When BaTiO3 (P4mm) (tetragonal perovskite structure, in shear on (011) along [100], other stresses relaxed) is calculated with HSE06 on r2SCAN geometries (remark: the same calculation in r2SCAN missed its lab check; in r2SCAN the structure is unstable, or nearly so, even before it's strained; earlier instabilities weren't tested), the estimated ideal shear strength (ISS) at the peak strain from r2SCAN is 11.8 GPa.
When CdTe (F-43m, #216) (in shear on (001) along [110], other stresses relaxed) is calculated with RPBE (remark: the same calculation in r2SCAN missed its lab check), the ideal shear strength τ_max (first peak of true stress vs. strain) is 3.59 GPa.
We ran r2SCAN on HfC (Fm-3m, #225) (in shear on (111) along [11-2], other stresses relaxed) (remark: this method missed its lab check; in r2SCAN an instability sets in before the peak) and found that its ideal shear strength τ_max (first peak of true stress vs. strain) is 56.6 GPa and its ideal-strength-to-shear-modulus ratio is 0.279.
We ran PBEsol on an ordered substitutional alloy with Ti occupying 1/16 of the Ge sites in Ge (Fd-3m, #227) (neutral Ge15Ti cell of symmetry F-43m, in shear on (111) along [11-2], other stresses relaxed) (remark: not checked against measurements; the structure may change to another form before the highest stress; the unstrained cell is only metastable, so the peak may mark the guest's rearrangement and not the crystal's failure; earlier instabilities weren't tested; the guest probably rearranges at a first, lower peak) and found that its ideal shear strength (a later, higher peak of the true stress) is 3.36 GPa.
When MoSi2 (P6_222, #180) (C40 structure, in shear on (0001) along [-12-10], other stresses relaxed) is calculated with r2SCAN (remark: this method missed its lab check; treated as a metal, though r2SCAN gives it a small gap), the ideal shear strength τ_max (first peak of true stress vs. strain) is 26.8 GPa and the ideal-strength-to-shear-modulus ratio is 0.171.
When Si (P6_3/mmc, #194) (hexagonal-diamond structure, in shear on (10-10) along [-12-10], other stresses relaxed) is calculated with r2SCAN (remark: this method missed its lab check), the ideal shear strength τ_max (first peak of true stress vs. strain) is 11.2 GPa and the ideal-strength-to-shear-modulus ratio is 0.152.
When SiC (F-43m, #216) (in shear on (001) along [110], other stresses relaxed) is calculated with HSE06 on r2SCAN geometries (remark: the same calculation in r2SCAN missed its lab check), the estimated ideal shear strength (ISS) at the peak strain from r2SCAN is 52.0 GPa.
When Ru (Fm-3m, #225) (in shear on (001) along [100], other stresses relaxed) is calculated with RPBE (remark: the same calculation in r2SCAN missed its lab check; in r2SCAN an instability sets in before the peak), the ideal shear strength τ_max (first peak of true stress vs. strain) is 33.8 GPa.
We ran RPBE on RuSi (Pm-3m, #221) (in shear on (112) along [-1-11], other stresses relaxed) (remark: the same calculation in r2SCAN missed its lab check; in r2SCAN an instability sets in before the peak) and found that its ideal shear strength τ_max (first peak of true stress vs. strain) is 16.6 GPa.
When CoAl (Pm-3m) (in shear on (110) along [001], other stresses relaxed) is calculated with RPBE (remark: the same calculation in r2SCAN missed its lab check), the ideal shear strength τ_max (first peak of true stress vs. strain) is 20.2 GPa.
When ZnTe (F-43m, #216) (in shear on (111) along [-1-12], other stresses relaxed) is calculated with HSE06 on r2SCAN geometries (remark: the same calculation in r2SCAN missed its lab check), the estimated ideal shear strength (ISS) at the peak strain from r2SCAN is 6.45 GPa.
We ran PBEsol on AlN (F-43m, #216) (in shear on (111) along [-1-12], other stresses relaxed) (remark: the same calculation in r2SCAN missed its lab check; in r2SCAN an instability sets in before the peak) and found that its ideal shear strength τ_max (first peak of true stress vs. strain) is 32.6 GPa.